Crystal & Space group & Functional & Formation enthalpy [eV/atom] \\
\hline
Al3 Ca2 Ga1 Pt4 & P-4m2 & DFT (r2SCAN) & -1.06 \\
Ge1 Hf2 & I4/mcm & DFT (r2SCAN) & -0.72 \\
AgGa(IO3)4 & P-1 & r2SCAN+rVV10 & -0.60 \\
Ca3SnBr8 & R-3m & r2SCAN+rVV10 & -1.92 \\
Co3 Cs2 F12 Sc1 & P-1 & r2SCAN+U & -2.94 \\
Mo1 Pt2 & I4/mmm & DFT (r2SCAN) & -0.35 \\
Cl1 Cs2 N3 & P4/mbm & r2SCAN+rVV10 & -0.95 \\
Cu1 Rh1 S2 & R-3m & DFT (r2SCAN) & -0.46 \\